Crystal	Space group	Method	Remark	Result
alpha-Si3N4	No. 159	DFT-r2SCAN	-	lattice mismatch strain on GaN(0001) (best symmetry-preserving match) 17.9 %; minimum coincidence cell area A_min on GaN(0001) for misfit up to 2% 211 Å²; epitaxial strain on GaN(0001) (best simple symmetry-preserving lattice match) 17.9 %; lattice mismatch strain with the GaN(0001) substrate at the best simple match 17.9 %
film of Bi(01-12) on CaSe(100)	-	r2SCAN+rVV10	this method failed a lab check: work of separation	ideal work of separation 0.420 J/m^2